## clean m-ZrO2(-111), surface Zr atom (bonded to 6 O, and to N of the adsorbate; 0.9 Å below the adsorbate-free surface's top heavy atom) beside intact adsorbed trisilylamine, at a coverage of 0.75/nm²
HSE06 ΔSCF on r2SCAN+rVV10 geometries results
remark: its lab check passed, but had no case like this; at best metastable, as a reacted form is lower; less sure for a transition metal in a compound
ΔEB(Zr 3d5/2) relative to the substrate line: -0.07 eV